TiCoPtAl in F-43m, +2.4% uniaxial strain along [001], other dimensions held
functional: PET-OMat-S (machine-learned potential)
strain energy: 5.407 meV atom⁻¹
uniaxial normal stress (compression negative): 4.897 GPa

In2Ga2BAs5 in Cm, +2% uniaxial strain along [100], other dimensions held
functional: MACE-MPA-0 (machine-learned potential)
strain energy: 3.165 meV atom⁻¹
uniaxial normal stress (compression negative): 2.086 GPa

anti-CdCl2-type Y2C, +5.4% shear strain between [0001] and [11-20]
functional: MACE-MPA-0 (machine-learned potential)
strain energy: 1.747 meV atom⁻¹
τ: 0.518 GPa

Sn9Ge3Si8 in C2, +2% uniaxial strain along [001]
functional: DFT-PBEsol
strain energy: 2.190 meV atom⁻¹
uniaxial normal stress (compression negative): 1.417 GPa

zircon-type ScVO4 in I41/amd, +3% biaxial strain in the (110) plane, other dimensions held
functional: DFT-PBEsol
remark: doubtful: two programs disagree under PBEsol
strain energy: 21.73 meV atom⁻¹

C10H4N2S2 in P-1, -1% biaxial strain in the (010) plane
functional: r2SCAN+D3(BJ)
strain energy: 0.174 meV atom⁻¹
average in-plane stress (σxx + σyy)/2 (tensile > 0): -0.203 GPa

Pb3Sn3Se4Te2 in C2/m, +2.25% shear strain between [010] and [001]
functional: SOGGA
strain energy: 0.707 meV atom⁻¹
τ: 0.351 GPa

Fe3CoPtNi7 in Pmmm, -1% biaxial strain in the (001) plane
functional: EAM (force field)
strain energy: 1.045 meV atom⁻¹
average in-plane stress (σxx + σyy)/2 (tensile > 0): -1.552 GPa

CdHg3Zn3Te7 in R3m, -2.4% biaxial strain in the (0001) plane
functional: DFT-PBEsol
strain energy: 9.632 meV atom⁻¹
average in-plane stress (σxx + σyy)/2 (tensile > 0): -2.011 GPa

SiBi4Te7 in P-3m1, -1.5% biaxial strain in the (0001) plane
functional: r2SCAN+rVV10
strain energy: 3.511 meV atom⁻¹
average in-plane stress (σxx + σyy)/2 (tensile > 0): -1.139 GPa

Li7TaO6 in R3, +0.5% biaxial strain in the (10-10) plane
functional: PET-MAD-S 1.6+D3(BJ) (machine-learned potential)
strain energy: 0.315 meV atom⁻¹
average in-plane stress (σxx + σyy)/2 (tensile > 0): 1.072 GPa

rutile RuO2, +0.5% biaxial strain in the (110) plane
functional: GFN1-xTB (tight binding)
strain energy: 0.544 meV atom⁻¹
average in-plane stress (σxx + σyy)/2 (tensile > 0): 1.626 GPa

CuAl2-type FeSn2, -2.4% biaxial strain in the (001) plane
functional: PET-OMat-S (machine-learned potential)
strain energy: 12.98 meV atom⁻¹
average in-plane stress (σxx + σyy)/2 (tensile > 0): -4.818 GPa

Sr2Zn3Al5 in P-4m2, +3% biaxial strain in the (110) plane, other dimensions held
functional: r2SCAN-L
strain energy: 13.32 meV atom⁻¹
average in-plane stress (σxx + σyy)/2 (tensile > 0): 3.498 GPa

BaCu2SiSe4 in I222, -0.8% uniaxial strain along [100]
functional: SevenNet-0 (machine-learned potential)
strain energy: 0.263 meV atom⁻¹
uniaxial normal stress (compression negative): -0.397 GPa

cubic perovskite SrTaO3 in Pm-3m, +4.5% biaxial strain in the (110) plane
functional: PET-MAD-S 1.6 (machine-learned potential)
strain energy: 45.36 meV atom⁻¹
average in-plane stress (σxx + σyy)/2 (tensile > 0): 11.51 GPa

TaAs in I41md, +3.6% shear strain between [110] and [001]
functional: DFT-r2SCAN
strain energy: 6.226 meV atom⁻¹
τ: 3.288 GPa

Li4UO5 in I4/m, +2.25% biaxial strain in the (001) plane
functional: MACE-MPA-0 (machine-learned potential)
strain energy: 4.262 meV atom⁻¹
average in-plane stress (σxx + σyy)/2 (tensile > 0): 2.694 GPa

TaNi4Al5 in P4/mmm, +1.5% biaxial strain in the (001) plane
functional: DFT-PBEsol
remark: doubtful
strain energy: 3.057 meV atom⁻¹

PdSe2 in Pa-3, +1% uniaxial strain along [010]
functional: MACE-MPA-0 (machine-learned potential)
strain energy: 0.316 meV atom⁻¹
uniaxial normal stress (compression negative): 0.498 GPa

N in P63/mmc, -1% biaxial strain in the (0001) plane
functional: r2SCAN+D3(BJ)
strain energy: 0.808 meV atom⁻¹
average in-plane stress (σxx + σyy)/2 (tensile > 0): -0.090 GPa

CsHgGaF6 in P312, +1.5% shear strain between [11-20] and [1-100]
functional: DFT-PBEsol
strain energy: 0.126 meV atom⁻¹
τ: 0.120 GPa

Ba4Zr3S10 in I4/mmm, -3% uniaxial strain along [110]
functional: CHGNet 0.3.0 (machine-learned potential)
strain energy: 3.263 meV atom⁻¹
uniaxial normal stress (compression negative): -1.181 GPa

ferroelectric LiNbO3 in R3c, +4.5% shear strain between [0001] and [11-20]
functional: PET-MAD-S 1.6 (machine-learned potential)
strain energy: 3.609 meV atom⁻¹
τ: 2.539 GPa

tetragonal ZrO2, +0.75% shear strain between [001] and [110]
functional: PET-OMat-S (machine-learned potential)
strain energy: 0.048 meV atom⁻¹
τ: 0.155 GPa

YWAs3 in P21/m, -1.5% biaxial strain in the (001) plane
functional: WC
strain energy: 2.358 meV atom⁻¹
average in-plane stress (σxx + σyy)/2 (tensile > 0): -0.755 GPa

Y3RuSn3Ge2 in P-62m, -1.5% uniaxial strain along [1-100]
functional: DFT-PBEsol
remark: doubtful
strain energy: -1.133 meV atom⁻¹

alpha-Li3N, +2% biaxial strain in the (0001) plane
functional: DFT-PBEsol
strain energy: 4.011 meV atom⁻¹
average in-plane stress (σxx + σyy)/2 (tensile > 0): 2.835 GPa

C16H10HgN4S4 in C2, -2.4% biaxial strain in the (001) plane
functional: r2SCAN+D3(BJ)
strain energy: 1.225 meV atom⁻¹
average in-plane stress (σxx + σyy)/2 (tensile > 0): -0.730 GPa

Nb2CoCu in I4/mmm, +1.5% uniaxial strain along [110]
functional: MACE-MPA-0 (machine-learned potential)
strain energy: 1.221 meV atom⁻¹
uniaxial normal stress (compression negative): 1.691 GPa

Co2Ag3Al2 in C2/m, -2.4% biaxial strain in the (001) plane
functional: EAM (force field)
strain energy: 9.014 meV atom⁻¹
average in-plane stress (σxx + σyy)/2 (tensile > 0): -4.026 GPa

In3Ga2As3Sb2 in Imm2, +1.5% uniaxial strain along [010]
functional: DFT-PBEsol
strain energy: 1.403 meV atom⁻¹
uniaxial normal stress (compression negative): 1.079 GPa